Computed values

HISS gives MgVF6 (C2/m) (+2% biaxial strain in the (100) plane) a calculated energy band gap of 3.85 eV.